- Mo4Se5Te3 (Pm): SevenNet-0+D3(BJ) (machine-learned potential) lowest optical-branch frequency at the BZ center (negative for an imaginary mode) 16.95 1/cm
- tetragonal ordered Si0.5Ge0.5O2 (I41md), +2% uniaxial strain along [001]: PET-MAD-S 1.6 (machine-learned potential) lowest optical-branch frequency at the BZ center (negative for an imaginary mode) 211.0 1/cm